Simulation summary

amorphous InGaZnO4, O atom (bonded to 1 In, 1 Ga and 1 Zn; 3.51 Å from the defect) at an O vacancy (charge +2; the missing O was bonded to 1 Ga and 2 Zn; nearest metals Zn at 2.3 Å, Zn at 3.0 Å, Ga at 3.4 Å, Zn at 3.5 Å and Ga at 3.6 Å) / LAK on r2SCAN geometries (remark: such values missed their lab check; a learned potential made the glass; includes a lasting rearrangement of the glass) / ¹⁷O C_Q: 4.43 MHz
bare Si(100), with buckled dimers (p(2×2)), Cl atom (in Cl2Hf; bonded to Hf; one of 2 alike) of reacted HfCl4 (split into Cl2Hf (on Si) and 2 × Cl (on Si)), coverage 0.85 per nm² / r2SCAN on r2SCAN+rVV10 geometries (remark: other products may be lower) / ground-state partial charge on Cl from Bader analysis: -0.57 e / q_Bader(Cl) with the core hole (hole charge included): 0.10 e / Bader electron gain ΔN of the adsorbate in response to core ionization (overestimates the transferred charge): 0.44 / range of initial-state Cl 2p3/2 core-level shifts among like atoms (max − min): 0.30 eV
a-InGaZnO (In:Ga:Zn = 5:1:3), In atom (bonded to 5 O; 2.66 Å from the defect) at an O vacancy holding one H (charge +1; as H on metal; the missing O was bonded to 3 In and 1 Zn; nearest metals In at 2.0 Å, In at 2.2 Å, Zn at 2.2 Å, In at 2.7 Å and In at 3.5 Å) / HSE06 on r2SCAN geometries (remark: such values missed their lab check, which had only other elements; a learned potential made the glass) / ¹¹⁵In NQCC (C_Q): -47 MHz
the gas-phase reaction GaBr3(NH2Me) → GaBr3 + MeNH2 / a collision-limit estimate on r2SCAN-D4//PBE0-D3(BJ) (remark: not checked against measurements) / log10 of the upper-bound first-order rate constant (s⁻¹) in the high-pressure limit at 200 °C: 2.8 / log10 of the upper-bound first-order rate constant (s⁻¹) in the high-pressure limit at 300 °C: 5.5 / log10 of the upper-bound first-order rate constant (s⁻¹) in the high-pressure limit at 400 °C: 7.4